At the LDA (VWN) level, TiVRh2 [P4/mmm, no. 123] (remark: doubtful: it includes the strain energy of another functional's geometry) shows an energy of mixing from TiRh and VRh in the P4/mmm structure of 45.65 meV/atom.